The (010) surface of CaZr5N6 (calcium zirconium nitride) [C2/m] (4.9 Å thick) was studied in LDA, where its work function equals 3.03 eV.

Within PBEsol+DMFT, CuAgCl8 (copper silver chloride) [C2] is found to have a largest lasting moment of a d shell in the paramagnet of 0.007 μB and a largest instantaneous moment of a d shell of 0.130 μB.